Simulation summary

Y3Pd2 [P4/mbm], (210) surface
functional: r²SCAN
E$_{vac}$ − E$_{F}$: 2.95 eV

intermetallic BaCuGa(100) surface [P2$_{1}$3, #198]
functional: r²SCAN
E$_{vac}$ − E$_{F}$: 2.69 eV

Hf5Re3Hg3 [P4/nmm], (001) surface
functional: r²SCAN
E$_{vac}$ − E$_{F}$: 4.26 eV

titanium tantalum nitride (TiTa$_{2}$N$_{3}$) [P6$_{3}$/mmc, #194], (10-12) surface
functional: r²SCAN
E$_{vac}$ − E$_{F}$: 4.47 eV